NASICON-type KHf2P3O12 was studied in r2SCAN meta-GGA, where its C11 equals 193 GPa, its C12 equals 97.1 GPa, its C13 equals 103 GPa, its C33 equals 173 GPa, its C44 equals 75.8 GPa and its C14 equals -15.6 GPa.

Within r2SCAN meta-GGA, Al2YbS4 (Cccm) is found to have a C44 of 14.9 GPa, a C55 of 28.8 GPa and a C66 of 31.2 GPa.

Ga2BiOF7 (Imm2) was studied in r2SCAN meta-GGA, where its C11 equals 168 GPa, its C12 equals 49.2 GPa, its C13 equals 27.8 GPa, its C22 equals 160 GPa, its C23 equals 23.8 GPa and its C33 equals 103 GPa.

NaK2BP2 (C2/m) was studied in r2SCAN+rVV10, where its C46 equals -1.1 GPa.

Within r2SCAN meta-GGA, Mg4Pt2GaAl (P-6m2) is found to have a C11 of 196 GPa, a C12 of 88.7 GPa, a C13 of 49.8 GPa, a C33 of 134 GPa and a C44 of 54.8 GPa.

MnRb2P2S6 (P2_1/c) was studied in r2SCAN+rVV10, where its C44 equals 10.9 GPa, its C55 equals 8.3 GPa, its C66 equals 8.6 GPa, its C15 equals -9.1 GPa, its C25 equals 0.1 GPa and its C35 equals 1.8 GPa.

Within r2SCAN meta-GGA, TaCa7Si2N9 (P2_1/m) is found to have a C44 of 56.2 GPa, a C55 of 78.1 GPa, a C66 of 68.9 GPa, a C15 of -16.1 GPa, a C25 of 8.6 GPa and a C35 of -35.5 GPa.

Au3Mg2Sc (P4/mmm) was studied in r2SCAN meta-GGA, where its C11 equals 122 GPa, its C12 equals 73.4 GPa, its C13 equals 84.5 GPa, its C33 equals 126 GPa, its C44 equals 54.2 GPa and its C66 equals 54.0 GPa.

Ta2Bi2CaO9 (C2/m) was studied in r2SCAN meta-GGA, where its C11 equals 246 GPa, its C12 equals 89.9 GPa, its C13 equals 34.4 GPa, its C22 equals 235 GPa, its C23 equals 27.8 GPa and its C33 equals 133 GPa.

Au8V (I4/mmm) was studied in r2SCAN meta-GGA, where its C11 equals 164 GPa, its C12 equals 130 GPa, its C13 equals 142 GPa, its C33 equals 160 GPa, its C44 equals 31.7 GPa and its C66 equals 15.5 GPa.

Mg5WRh6 (Immm) was studied in r2SCAN meta-GGA, where its C11 equals 262 GPa, its C12 equals 99.7 GPa, its C13 equals 82.1 GPa, its C22 equals 221 GPa, its C23 equals 102 GPa and its C33 equals 257 GPa.

Al2ZnCa2 (C2/m) was studied in r2SCAN meta-GGA, where its C46 equals 1.9 GPa.

Within r2SCAN meta-GGA, AgInSe2O8 (R-3) is found to have a C11 of 85.4 GPa, a C12 of 44.5 GPa, a C13 of 27.1 GPa, a C33 of 46.5 GPa, a C44 of 24.8 GPa and a C14 of 4.5 GPa.

BiNiO3 (R3) was studied in r2SCAN+U, where its C11 equals 222 GPa, its C12 equals 115 GPa, its C13 equals 64.7 GPa, its C33 equals 165 GPa, its C44 equals 69.7 GPa and its C14 equals 4.7 GPa.

Ag6S2F3 (P-1) was studied in r2SCAN meta-GGA, where its C44 equals 2.7 GPa, its C55 equals 11.8 GPa, its C66 equals 8.1 GPa, its C14 equals -4.7 GPa, its C15 equals -12.0 GPa and its C16 equals -6.1 GPa.

Within r2SCAN+rVV10, In2Sr6ON (Fm-3m) is found to have a C11 of 81.4 GPa, a C12 of 23.9 GPa and a C44 of 35.6 GPa.

Within r2SCAN meta-GGA, Ag2Cu(NO3)4 (P-1) is found to have a C24 of 0.3 GPa, a C25 of -2.2 GPa, a C26 of -0.8 GPa, a C34 of 0.0 GPa, a C35 of -0.6 GPa and a C36 of 3.6 GPa.

Within r2SCAN+rVV10, Pr10C4Br15 (P-1) is found to have a C11 of 66.5 GPa, a C12 of 14.2 GPa, a C13 of 10.0 GPa, a C22 of 46.1 GPa, a C23 of 26.2 GPa and a C33 of 46.7 GPa.

Al3Co4Hf (P4/mmm) was studied in r2SCAN meta-GGA, where its C11 equals 329 GPa, its C12 equals 61.3 GPa, its C13 equals 100 GPa, its C33 equals 324 GPa, its C44 equals 123 GPa and its C66 equals 85.5 GPa.

Within r2SCAN meta-GGA, In6Ni3Pr (Pmmn) is found to have a C11 of 151 GPa, a C12 of 68.2 GPa, a C13 of 52.0 GPa, a C22 of 145 GPa, a C23 of 58.3 GPa and a C33 of 132 GPa.

Pd3Ca2As2 (C2/m) was studied in r2SCAN meta-GGA, where its C46 equals -3.4 GPa.

Zn2Ba3Si4 (C2/m) was studied in r2SCAN meta-GGA, where its C44 equals 45.8 GPa, its C55 equals 41.8 GPa, its C66 equals 43.3 GPa, its C15 equals -2.5 GPa, its C25 equals 0.7 GPa and its C35 equals -8.4 GPa.

InSbS (Cm) was studied in r2SCAN+rVV10, where its C11 equals 71.1 GPa, its C12 equals 22.9 GPa, its C13 equals 20.5 GPa, its C22 equals 96.8 GPa, its C23 equals 24.9 GPa and its C33 equals 36.9 GPa.

Ga6V6Zr (Immm) was studied in r2SCAN meta-GGA, where its C11 equals 201 GPa, its C12 equals 68.4 GPa, its C13 equals 54.1 GPa, its C22 equals 213 GPa, its C23 equals 50.2 GPa and its C33 equals 276 GPa.